Simulation summary

SrIr2O6 (P-31m) | DFT (PBEsol) | DOS within ~0.2 eV of E_F 0.836 states/eV per atom | spin polarization near the Fermi level 12.24 % | maximum local spin moment 0.349 μ_B